Computed values

## La(SH)2 + SH⁺ product channel in the gas-phase dissociation of La(SH)3⁺
ωB97M-V//ωB97X-D3(BJ) results
remark: not checked against measurements
dissociation energy at 0 K: 6.13 eV